DFT results

compound & case & method & remark & result \\
\hline
clean α-Al$_2$O$_3$(0001) surface & reaction AlCl3 → AlCl2* + Cl* (dissociative adsorption), in-plane supercell area 1.37 nm² & ωB97M-V//r2SCAN+rVV10 & not checked against measurements & adsorption energy prior to reaction, negative for binding -5.67 eV \\
Si(CH$_3$)$_3$(OC(CF$_3$)(CHC(CF$_3$)(O))) adsorbate on the (111) surface of iridium & - & rev-vdW-DF2 & - & ΔZPE_ads -0.03 eV; Bader net charge Q$_{ads}$ -0.67 e; adsorption-induced work function shift Δφ for a surface area of 1.61 nm² per adsorbate -0.53 eV; highest unscaled harmonic adsorbate frequency ω$_{max}$ 3069 1/cm \\
amorphous Si$_3$N$_4$ with 4.3 NH$_2$ and 4.3 NH per 100 Å² of surface & reaction [C4H7O2]* + Mo(CO)6 → [C4H7O2]Mo(CO)5* + CO at a full inhibitor layer of butanoic acid (bound by nPrCOOH + NH2* → C4H7O2* + NH3; 4.3 per nm²), 1.16 nm² supercell, gas pressure 10 Pa & transition-state theory on rev-vdW-DF2//r2SCAN+rVV10 & not checked against measurements; its edge-sharing tetrahedra may be unusually reactive; one patch of a glass that a learned potential made; the slab has a lower form; with estimated vibrations & Arrhenius activation energy of the reaction from the adsorbed state at 250 °C 1.42 eV; log10 of the surface reaction rate constant relative to the adsorbed state, k in s⁻¹, T = 250 °C -1.4; lg(k$_{rev}$/s⁻¹), T = 250 °C 7.4; log10 of the reaction probability per impingement at T = 250 °C -15.2 \\
monoclinic ZrO$_2$($\bar{1}$11) with a bridging hydroxyl coverage of 4.5 OH/nm² & reaction O-Zr(C5H5)(NMe2)2* → O-Zr(C5H5)(NMeCH2)* + HNMe2 (hydrogen transfer between ligands; following O-H* + ZrCp(NMe2)3 → O-Zr(C5H5)(NMe2)2* + HNMe2; the grafted Zr is bonded to two O of the surface), in-plane supercell area 1.33 nm² & transition-state theory on RPBE//r2SCAN+rVV10 & not checked against measurements; the products lie above the transition state & log10(k/s⁻¹) at 100 °C -11.9; log10(k/s⁻¹) at 200 °C -6.7; log10(k/s⁻¹) at 300 °C -3.2; log10(k/s⁻¹) at 400 °C -0.8 \\